Compound; Space group; Case; Functional; Remark; Result
SrCu16Fe7Sn8Se32; I-42m; -; r²SCAN; -; "largest atomic moment 3.31 μB; magnetisation 0.00 T; lead of parallel spins over the best other order -18 meV per magnetic atom"
Al2 Ca1 Ge2; I4/mmm; (105)-oriented surface; r²SCAN; -; surface energy 0.45 J/m2
CaSc2O4; Cmcm; -; r²SCAN; -; net magnetic moment 0.00 μB/atom
CaMg8Be7Te16; I-4; (114) surface; r²SCAN; -; surface energy 0.34 J/m2
Rh5 Te8; P-3m1; -; r²SCAN+rVV10; -; "shear modulus 34 GPa; Young's modulus 90 GPa"
B4 Ce2 Ni3 Ru3; P2/m; (001)-oriented surface; RPA, on RPBE's structures; -; adsorption energy of CO in the RPA -1.84 eV
Cr2 Mg1 S4; Fd-3m; -; r²SCAN+rVV10; -; "largest atomic moment 2.79 μB; magnetisation 0.54 T; lead of parallel spins over the best other order 9 meV per magnetic atom"
pyroxene-type BiGaO3; -; (010)-oriented surface; band alignment in G0W0 (on r²SCAN's bands); about 0.9 eV more on a face of like energy; limiting barrier from InP by G0W0 -0.11 eV